Computed values

amorphous InGaZnO4 of low density (4.75 g/cm³), Ga atom (neighbours O at 1.85, 1.90, 2.03 and 2.18 Å; H at 1.55 Å; nearest metal In at 2.87 Å; 1.55 Å from the defect) at interstitial H (charge -1; as H on metal; nearest metals Ga at 1.6 Å, In at 2.6 Å, Zn at 2.7 Å, In at 3.4 Å and Ga at 3.6 Å) by LAK on r²SCAN geometries (remark: such values missed their lab check; a learned potential made the glass; usually not the lowest form at this charge) => gallium-71 quadrupolar coupling C_Q -35.5 MHz, EFG tensor asymmetry 0.24